Computed values

r2SCAN meta-GGA gives an O atom (bonded to 2 In and 1 Ga; 2.87 Å from the defect) at interstitial H (charge -1; as H on metal; nearest metals In at 1.8 Å, In at 2.8 Å, Zn at 2.9 Å, Ga at 3.2 Å and In at 3.2 Å) in In-Ga-Zn oxide (amorphous, 10:1:1 metal atomic ratio) (remark: not checked against measurements; a learned potential made the glass; usually not the lowest form at this charge; includes a lasting rearrangement of the glass; without the cell's charged background, about 0.2 eV higher per unit of positive charge; with the core hole its sign may differ) an O 1s binding energy shift in the initial-state approximation, relative to the O mean in the pristine film of -0.18 eV and a defect-induced initial-state shift in the O 1s binding energy of the same atom of 0.15 eV.
r2SCAN with HSE06 band edges predicts that the Cd_Zr defect in Hf1 O4 Zr1 (P1̄) (ordered alloy) (remark: a further charge may be stable) has a highest stable charge state of -1 e and a lowest stable net charge of -2 e.